DFT results

We ran LDA on NiSnO₂Cl₂ in Pmm2, #25 and found that its magnetic moment is 0.3 μ_B/atom.